DFT results

1. Ag3NbLi4O8 (space group C2/m, monoclinic): PBEsol density of states within about 0.4 eV of the Fermi energy 0.308 states/eV per atom
2. Co4NbTa (space group P-6m2, hexagonal), (0001) biaxial strain, ε∥ = +2.4%, ε⊥ = 0: PBE density of states within about 0.4 eV of the Fermi energy 1.469 states/eV per atom, near-EF spin polarization -9.98 %, maximum atom-resolved spin moment 0.976 μ_B
3. WFe2 (space group P63/mmc, hexagonal), applied [0001]–[1-100] shear of +1.2%: PBEsol (remark: doubtful) density of states within about 0.4 eV of the Fermi energy 1.168 states/eV per atom, near-EF spin polarization 6.57 %, maximum atom-resolved spin moment 1.025 μ_B, strain-induced change in total energy 0.698 meV/atom, shear stress 1.572 GPa
4. AlPb5Li6 (space group P3m1, trigonal), fixed Li6In5Al cell: PBEsol density of states within about 0.4 eV of the Fermi energy 0.280 states/eV per atom
5. 312 MAX phase Ti3C2Ge: r²SCAN density of states within about 0.4 eV of the Fermi energy 0.298 states/eV per atom
6. NbHfO4 (space group P21212, orthorhombic), fixed HfTiO4 cell: r²SCAN density of states within about 0.4 eV of the Fermi energy 0.488 states/eV per atom
7. WMoN2 (space group P3m1), P3m1 order with 6% unlike pairs: PBEsol density of states within about 0.4 eV of the Fermi energy 0.368 states/eV per atom, energy per atom referenced to the P3m1-ordered phase with 12% unlike pairs 2.850 meV/atom
8. ReWS4 (space group Pm, monoclinic): PBEsol density of states within about 0.4 eV of the Fermi energy 0.307 states/eV per atom